First-principles data

Within RPBE//rev-vdW-DF2, the reaction Ru(C6H6)(chd)* → Ru(cyclo[CCHCHCHCHCH])(chd)* + H* on Ru(0001) precovered with 3.8 NH per nm² (1.59 nm² cell, chd: 1,3-cyclohexadiene) (remark: any barrier to entering the layer is left out) is found to have an E<sub>TS</sub> relative to the gas-phase reactant of 1.38 eV.

Within r2SCAN+rVV10//rev-vdW-DF2, the reaction SiCl2* → SiCl* + Cl* on Ni/Si-terminated NiSi(111) precovered with 3.5 Cl per nm² (1.16 nm² cell) (remark: the same calculation in rev-vdW-DF2 missed its lab check on clean surfaces' barriers; the saddle has no imaginary mode on a rigid slab; the surface itself rearranges; the layer rearranges into a higher form than its reference, and a lower one may exist; any barrier to entering the layer is left out) is found to have an E<sub>TS</sub> relative to the gas-phase reactant of -2.03 eV.

Within RPBE//rev-vdW-DF2, the reaction Cu(acac)2* → Cu(acac)* + acac* on Al-terminated θ-CuAl2(001) (acac: acetylacetonate) (remark: the saddle has no imaginary mode on a rigid slab; the surface itself rearranges; it probably has a faster way to split) is found to have an E<sub>TS</sub> relative to the gas-phase reactant of -1.93 eV.

Within RPBE//rev-vdW-DF2, Cl atom transfer from adsorbed SiCl<sub>2</sub>I<sub>2</sub> to the Si-terminated C54-TiSi<sub>2</sub>(111) surface, leaving SiClI<sub>2</sub>* is found to have an E<sub>TS</sub> relative to the gas-phase reactant of 1.28 eV.